C5FeSe5 in C2/c (+1% biaxial strain in the (100) plane) was studied in rVV10, where its calculated energy band gap equals 1.4 eV. FeScLa2O6 in P-6m2 was studied in SOGGA, where its total magnetic moment per atom equals 0.5 μB per atom.